First-principles data

DFT-PBE predicts that BiSb in P2₁/m, #11 (superlattice, 2/2 stacking) has a Bi–neighbour distance averaged over the 3 closest atoms of 3.047 Å and a Sb–neighbour distance averaged over the 3 closest atoms of 3.003 Å.